First-principles data

At the r²SCAN level, the manganese indium aluminum sulfide MnInAlS4 [Imma] shows a hole eff. mass (a direction) of 0.64 m₀ and an effective hole mass parallel to b of 0.66 m₀.

According to r²SCAN, Sr2PdSn2O8 [C2/m] has an effective mass of holes at 3° to the bc-plane normal of 12 m₀, an effective hole mass parallel to b of 14 m₀ and a hole band mass in a direction inclined at 3° to [001] of 17 m₀.

At the r2SCAN+rVV10 level, the rubidium strontium bromide Rb6SrBr8 [R-3] shows a hole eff. mass (ab plane) of 12 m₀.

At the r2SCAN+rVV10 level, Tl3Pm2TbTe6 [C2/m] shows an out-of-plane hole effective mass (⊥ ab) of 0.18 m₀, a hole eff. mass (a direction) of 0.25 m₀ and an effective hole mass parallel to b of 0.25 m₀.

At the r2SCAN+U level, the manganese fluoride MnF4 [I4_1/a] shows a hole eff. mass (ab plane) of 21 m₀ and a c-axis hole mass mh,c of 30 m₀.

According to r2SCAN+rVV10, RbNaCaCl4 [Imma] has an effective hole mass parallel to b of 3.9 m₀, a c-axis hole mass mh,c of 4.2 m₀ and a hole eff. mass (a direction) of 5.7 m₀.

According to r2SCAN+rVV10, Li2BaTcCl8 [P-1] has a mh at 3° to [100] of 1.8 m₀, a hole effective mass at 3° from the b axis of 9.5 m₀ and a hole effective mass at 2° from the c* axis of 32 m₀.

According to r2SCAN+U, LiMo3O4(PO4)3 [P-1] has a hole eff. mass (a direction) of 2.0 m₀.

At the r2SCAN+rVV10 level, SnHPO4 [P2_1/c] shows an effective hole mass parallel to b of 0.95 m₀, a hole effective mass at 7° from the c* axis of 0.98 m₀ and a mh at 7° to [100] of 4.7 m₀.

At the r2SCAN+rVV10 level, Ag8GeTe6 [Pmn21] shows an effective hole mass parallel to b of 0.55 m₀, a c-axis hole mass mh,c of 1.2 m₀ and a hole eff. mass (a direction) of 1.4 m₀.

According to r2SCAN+rVV10, CuGaTeSe [I2_12_12_1] has a c-axis hole mass mh,c of 0.55 m₀, a hole eff. mass (a direction) of 0.56 m₀ and an effective hole mass parallel to b of 0.57 m₀.

At the r2SCAN+U+rVV10 level, the cesium nickel iridium bromide CsNiIrBr6 [P312] shows a hole eff. mass (ab plane) of 7.0 m₀ and a c-axis hole mass mh,c of 10 m₀.

According to r2SCAN+U, Hg2Co2O2(SO4)2·H2O [Pbcm] has an effective hole mass parallel to b of 30 m₀ and a c-axis hole mass mh,c of 37 m₀.

At the r2SCAN+rVV10 level, the barium copper telluride BaCu2Te2 [Fddd] shows a hole eff. mass (a direction) of 0.20 m₀, a c-axis hole mass mh,c of 0.90 m₀ and an effective hole mass parallel to b of 2.0 m₀.

According to r2SCAN+rVV10, the rubidium lanthanum neptunium sulfide Rb2LaNpS4 [P2/m] has an effective hole mass parallel to b of 1.7 m₀ and a m*h (∥ [101]) of 3.0 m₀.

At the r²SCAN level, Na2Cu(OH)4 [Pna21] shows a hole eff. mass (a direction) of 2.9 m₀, an effective hole mass parallel to b of 3.3 m₀ and a c-axis hole mass mh,c of 13 m₀.

At the r2SCAN+rVV10 level, C11H14N2O6S [P2_1] shows a hole eff. mass (a direction) of 4.2 m₀.

At the r²SCAN level, the strontium silver sulfide SrAg2S2 [I4_1/amd] shows a hole eff. mass (ab plane) of 0.70 m₀ and a c-axis hole mass mh,c of 2.9 m₀.

At the r²SCAN level, BaAu2GeS4 [C222_1] shows a c-axis hole mass mh,c of 0.43 m₀, an effective hole mass parallel to b of 0.48 m₀ and a hole eff. mass (a direction) of 1.0 m₀.

At the r²SCAN level, LaSe2F [Cm] shows an effective hole mass parallel to b of 0.45 m₀, an effective mass of holes at 15° to the bc-plane normal of 0.57 m₀ and a hole band mass in a direction inclined at 15° to [001] of 2.8 m₀.

At the r2SCAN+U level, KPb2UCl8 [P2/m] shows a m*h (8° off [101]) of 30 m₀.

At the r²SCAN level, the protactinium sulfide Pa2S5 [C2/c] shows an effective mass of holes at 6° to the bc-plane normal of 0.19 m₀, a hole band mass in a direction inclined at 6° to [001] of 0.58 m₀ and an effective hole mass parallel to b of 0.67 m₀.

According to r2SCAN+U, ZnMn3O(PO4)3 [P2_1/m] has an effective hole mass parallel to b of 1.3 m₀, an effective mass of holes at 2° to the bc-plane normal of 4.4 m₀ and a hole band mass in a direction inclined at 2° to [001] of 20 m₀.

According to r²SCAN, the radium americium oxide RaAmO3 [R-3c] has a hole eff. mass (ab plane) of 4.1 m₀ and a c-axis hole mass mh,c of 3.3 m₀.

At the r2SCAN+rVV10 level, C12H13NO [P21] shows a mh at 3° to [100] of 1.2 m₀ and a hole effective mass at 3° from the c* axis of 14 m₀.

According to r2SCAN+U, the lanthanum yttrium titanium oxide LaYTi2O6 [Pmc2_1] has a c-axis hole mass mh,c of 11 m₀ and an effective hole mass parallel to b of 13 m₀.

At the r2SCAN+rVV10 level, PbWO4I [C2/m] shows an effective hole mass parallel to b of 1.1 m₀, a hole band mass in a direction inclined at 2° to [001] of 2.5 m₀ and an effective mass of holes at 2° to the bc-plane normal of 26 m₀.

According to r²SCAN, NaPm(SO4)2 [P2_1/m] has a mh at 2° to [100] of 2.3 m₀ and a hole effective mass at 2° from the c* axis of 23 m₀.

At the r2SCAN+rVV10 level, C6H8N2 [P2_1/c] shows a hole band mass in a direction inclined at 19° to [001] of 1.3 m₀, an effective hole mass parallel to b of 2.6 m₀ and an effective mass of holes at 19° to the bc-plane normal of 3.5 m₀.

According to r2SCAN+rVV10, SrPuBr4 [R-3m] has a hole eff. mass (ab plane) of 5.2 m₀.

According to r2SCAN+rVV10, the francium rubidium oxide FrRbO2 [C2/c] has an effective hole mass parallel to b of 3.5 m₀, a m*h (2° off [10−1]) of 3.8 m₀ and a m*h (4° off [101]) of 6.0 m₀.

At the r²SCAN level, wurtzite-stannite Cu2ZnSnS4 shows a hole eff. mass (a direction) of 0.41 m₀, a c-axis hole mass mh,c of 1.8 m₀ and an effective hole mass parallel to b of 2.4 m₀.